crystal  space group  case  functional  remark  net magnetic moment [μB/atom]
VIrSi  P-62m  -  DFT-PBE  -  0.45
MnSeO4  Cmcm  -  DFT-r2SCAN  not the ground state  0.83
LiFe₃Co₂O₈  R3m  -  PBE+U  -  0.79
Fe3NiB2  Cmcm  +2% biaxial strain in the (001) plane  DFT-PBEsol  -  0.94